Simulation summary

Within SevenNet-0 (machine-learned potential), MgCdO2 in P3m1 (remark: doubtful: the cell and its end members may not have kept one structure) is found to have an alloy formation enthalpy from the P63mc parent compounds CdO and MgO of 38.83 meV/atom.